DFT results

r²SCAN+rVV10 run on 4H SiC(11-20) on Pnma BeAl2O4(101) finished: W_sep = 2.01 J/m2, shortest interfacial contact distance = 1.68 Å, interfacial dipole energy = 0.32 eV
r²SCAN+rVV10 run on interface between iridium (001) and potassium bromide (001) (remark: this method failed a lab check: a work of adhesion's change between two substrates) finished: W_sep = 0.61 J/m2, Wad (capped at 2γ_metal) = 0.61 J/m2, Young–Dupré contact angle = 146 °
r²SCAN+rVV10 run on Ga2AsP (100) [zincblende (110)] on top of cubic zinc sulfide (110) finished: W_sep = 1.69 J/m2, shortest interfacial contact distance = 2.32 Å, dipole at the interface = -0.02 eV
r²SCAN+rVV10 run on FeAl3Si2 (100) on top of magnesium (10-11) finished: W_sep = 1.67 J/m2, shortest interfacial contact distance = 2.61 Å, work function of FeAl3Si2 minus that of Mg = 0.71 eV
r²SCAN+rVV10 run on CuBSe2 (101) on top of indium sulfide (001) finished: W_sep = 0.50 J/m2, shortest interfacial contact distance = 2.16 Å, interfacial dipole energy = 0.31 eV
r²SCAN+rVV10 run on interface between silver (001) and Nb-terminated Nb2AlC (0001) finished: W_sep = 3.42 J/m2, Wad (capped at 2γ_metal) = 2.59 J/m2, Young–Dupré contact angle = 0 °, film–substrate separation = 2.38 Å
r²SCAN+rVV10 run on cubic hafnium oxide (111) on top of calcium selenide (100) finished: W_sep = 0.69 J/m2, shortest interfacial contact distance = 2.25 Å, interfacial dipole energy = 0.38 eV
r²SCAN+rVV10 run on silicon diselenide (100) on top of copper zinc silicon sulfide (110) finished: W_sep = 0.31 J/m2, shortest interfacial contact distance = 2.59 Å, interfacial dipole energy = -0.33 eV
r²SCAN+rVV10 run on Ba2PCl (10-14) on top of Mg3NF3 (100) finished: W_sep = 0.59 J/m2, shortest interfacial contact distance = 2.67 Å, interfacial dipole energy = 0.19 eV
r²SCAN+rVV10 run on strontium nitride bromide (0001) on top of PbTi3O7 (001) finished: W_sep = 0.38 J/m2, shortest interfacial contact distance = 3.00 Å, interfacial dipole energy = -0.69 eV
r²SCAN+rVV10 run on dititanium carbide (100) on top of antimony selenide (100) (remark: this method failed a lab check: work of separation) finished: W_sep = 2.10 J/m2
r²SCAN+rVV10 run on V3B4 (001) on top of InGaO3 (11-20) (remark: this method failed a lab check: work of separation) finished: W_sep = 3.10 J/m2
r²SCAN+rVV10 run on pentatungsten trisilicide (101) on top of niobium pentoxide (100) (remark: this method failed a lab check: work of separation) finished: W_sep = 2.12 J/m2
r²SCAN+rVV10 run on tantalum diboride (0001) on top of monoclinic molybdenum ditelluride (001) finished: W_sep = 1.80 J/m2, shortest interfacial contact distance = 2.72 Å, work function of TaB2 minus that of MoTe2 = 0.14 eV
r²SCAN+rVV10 run on interface between aluminum (001) and B-terminated aluminum diboride (10−14) finished: W_sep = 2.24 J/m2, Wad (capped at 2γ_metal) = 2.24 J/m2, Young–Dupré contact angle = 29 °, film–substrate separation = 1.49 Å
r²SCAN+rVV10 run on vanadium (110) on top of molybdenum trioxide (100) (remark: this method failed a lab check: work of separation) finished: W_sep = 3.98 J/m2